Computed values

β-Ga2O3, Ca substitutional on Ga (Ca(Ga)), charge 0, spin 1/2, on the Ga site with 6 O at a mean 2.00 Å, about C1 symmetry, nucleus: Ca with 6 O at 2.14 to 2.32 Å, part of the defect, 2.32 Å from the atom with the most spin by DFT-HSE06 (remark: the isotropic part lacks core polarization) => ⁴³Ca Fermi contact coupling 2.24 MHz, anisotropic ⁴³Ca hyperfine constant b (A∥ = a + 2b) -0.45 MHz
wurtzite AlN in P63mc, B on Al's site next to Ca on Al's site, charge +1, spin 1, about C1 symmetry, nucleus: Ca with 5 N at 2.18 to 2.92 Å, part of the defect, 2.92 Å from the atom with the most spin by PBEsol on HSE06 geometries (remark: the isotropic part lacks core polarization) => ⁴³Ca Fermi contact coupling 1.81 MHz, anisotropic ⁴³Ca hyperfine constant b (A∥ = a + 2b) -3.15 MHz